Calculated properties

At the PBE level, monoclinic Al2BGaN4 in Pm shows a ΔH_f of -0.89 eV/atom. At the r²SCAN level, monoclinic HfS8Zr3 in C2/m shows a mean bond length between the S site and its 4 nearest neighbours of 2.709 Å. According to PBE, alpha-copper indium diselenide (under uniaxial strain of +4.5% in the [110] direction) has a unit-cell edge length a of 6.008 Å, a cell parameter along the c axis of 11.46 Å, a ρ_calc of 5.407 g cm⁻³, an average nearest-neighbor distance of 2.503 Å, a shortest center-to-vertex distance in the Cu coordination polyhedron of 2.454 Å and a longest Cu–neighbour distance in the first coordination sphere of 2.480 Å. Experimentally, unstrained CuInSe2 (chalcopyrite, I-42d) has a = 5.789, c = 11.612 Å (298 K) and a density of 5.77 g/cm³. At the PBEsol level, monoclinic Ge2IrNi2PdSi2 in Pm (-1.5% equibiaxial strain in (001)) shows a DOS within ~0.2 eV of E_F of 0.310 states/eV per atom, an energy difference ΔE with respect to the unstrained lattice of 5.382 meV atom⁻¹ and an average in-plane normal stress (+ tensile, − compressive) of -4.245 GPa. At the PBE level, monoclinic selenium in C2/m shows an avg. Fermi velocity v_F of 5.762 10⁵ m/s. According to r2SCAN+D3(BJ), tetragonal Na4SSe in P4/mmm has an electron effective mass m* of 0.29 m_0. At the PBE level, rhombohedral perovskite potassium niobate (under uniaxial strain of +1% in the [11-20] direction) shows an orientationally averaged electronic relative permittivity ε_r,∞ of 5.102 and a long-wavelength index of refraction (isotropic average) of 2.259. When unstrained KNbO3 (Amm2) is measured, the electronic permittivity is 4.69 and the refractive index is 2.2912 (single crystal, at 600 nm). At the r²SCAN level, trigonal AlAs4Ga3 in P3m1 shows an average volume per atom of 22.8 Å3/atom. According to PBEsol, tetragonal O6Sr2TiZr in P4mm (at the lattice parameters of Ba2ZrTiO6) has a static dielectric constant of 83.0. According to PET-OMAD-S (machine-learned potential), rhombohedral HgLi4Rh2Si in R3m has a C44 of 18.52 GPa. At the PBE+D3(BJ) level, orthorhombic Br2F2Ti in Cmmm (+2% equibiaxial strain in (010)) shows a unit-cell edge length a of 3.988 Å, a lattice parameter b of 15.94 Å, a cell parameter along the c axis of 3.983 Å, a ρ_calc of 3.222 g cm⁻³, an average nearest-neighbor distance of 2.155 Å and a shortest center-to-vertex distance in the Br coordination polyhedron of 2.398 Å. According to PBE, orthorhombic O5TiW in Amm2 (+3% equibiaxial strain in (010)) (remark: doubtful: the cell's symmetry or starting geometry may have kept it from a lower structure) has a DOS within ~0.2 eV of E_F of 0.092 states/eV per atom.